{"formula": "LuF3", "sg": "Pm-3m", "case": "Cl_F, 1 in 24", "xc": "HSE06", "remark": "doubtful: it includes the strain energy of another functional's geometry", "ΔE_sub [eV]": 2.84}
{"formula": "Mo2SeTe3", "sg": "Pm", "case": "sheet, 2 layers", "xc": "r2SCAN+D3(BJ)", "remark": "doubtful", "WF [eV]": 4.51}
{"formula": "Mg2Cd3ZnSe6", "sg": "Cm", "case": "Mg_i^0, 36-atom cell, from the pure elements", "xc": "r2SCAN", "defect formation enthalpy ΔHf [eV]": 0.92}
{"formula": "CeOs2Si2(100) surface", "sg": "I4/mmm", "case": "6.2 Å film", "xc": "SevenNet-0 (machine-learned potential)", "surface energy per unit area [J/m²]": 1.67}
{"formula": "Ti2ZnAl(110) surface", "sg": "P4/mmm", "case": "9.9 Å film", "xc": "r2SCAN", "WF [eV]": 4.04}
{"formula": "VAl12(001) surface", "sg": "Im-3", "case": "11.3 Å film", "xc": "r2SCAN+rVV10", "remark": "doubtful: the cells may be in different spin or electronic states, so their differences needn't come from the stated change", "WF [eV]": 4.19}
{"formula": "BiTe2", "sg": "C2/m", "case": "V_Te^0 (site 1 of 4), 36-atom cell, Te-rich", "xc": "MACE-MPA-0+D3(BJ) (machine-learned potential)", "defect formation enthalpy ΔHf [eV]": 1.45}
{"formula": "TiSn3S4Te4", "sg": "Cm", "case": "Cl_Te (site 1 of 3), 1 in 8", "xc": "r2SCAN", "ΔE_sub [eV]": -1.54}
{"formula": "LaTl2BiSe4", "sg": "P2/m", "case": "V_Bi^0, 32-atom cell", "xc": "HSEsol", "theoretical width of the largest electronic gap close to EF [eV]": 0.907}
{"formula": "W4ReMo3Sn4", "sg": "Amm2", "xc": "HSE06", "remark": "doubtful: it includes the strain energy of another functional's geometry", "energy of mixing ΔE_mix (reference states: WMoSn and WReSn, both in space group I4/mmm) [meV atom⁻¹]": -9.234}
{"formula": "A15 Nb3Si", "sg": "Pm-3n", "case": "Sn substituting for Nb, 1 in 24", "xc": "BEEF-vdW", "D(E) averaged from about 0.4 eV below to about 0.4 eV above EF [states/eV per atom]": 0.858}
{"formula": "Cd3Zn3S4Se2", "sg": "P-4m2", "case": "Cd_Zn^0 (next to 2 S and 2 Se), 24-atom cell, from the pure elements", "xc": "MACE-MPA-0 (machine-learned potential)", "defect formation enthalpy ΔHf [eV]": 0.30}